crystal & system & theory & remark & Hf 4f7/2 binding energy shift relative to the substrate peak [eV] \\
\hline
hydroxylated monoclinic HfO2(-111), with 2.3 terminal OH and 2.3 bridging OH per nm² & surface Hf atom (bonded to 6 O, and to N of the adsorbate; 1.5 Å below the adsorbate-free surface's top heavy atom; one of 2 alike) beside the adsorbed product of the step O-H* + Ta(NtBu)(NEt2)3 → O-Ta(NtBu)(NEt2)2* + HNEt2, coverage 0.76 per nm² & PBEsol ΔSCF on r2SCAN+rVV10 geometries & its lab check passed, but had no case like this; the product may have lower forms; less sure for a transition metal in a compound & -0.13 \\